Calculated properties

Q: What does PBEsol on HSE06 geometries give for substitutional Si on the Al site paired with substitutional Zr on the Al site in wurtzite aluminium nitride [P63mc, #186] (charge +1, spin 1/2, about C1 symmetry, nucleus: Al with 4 N at 1.86 to 1.89 Å, 3.14 Å from the atom with the most spin)?
A: The quadrupole coupling eQVzz/h of ²⁷Al is -2.08 MHz and the net spin on the atom (in its Voronoi cell) is 0.014 electrons.

Task: estimate the DD-PBE0 on HSE06 geometries result for substitutional N on the O site paired with substitutional Si on the Al site in alpha-aluminium oxide (charge +1, spin 1/2, about C1 symmetry, nucleus: Al with 5 O at 1.86 to 1.97 Å and 1 N at 1.93 Å, 1.93 Å from the atom with the most spin).
Answer: quadrupole coupling eQVzz/h of ²⁷Al -3.00 MHz and net spin on the atom (in its Voronoi cell) 0.001 electrons